DFT results

r2SCAN predicts that NiF3 (space group R-3c, no. 167) (cell parameters taken from PdF3) has a calculated bandgap of 0.0 eV.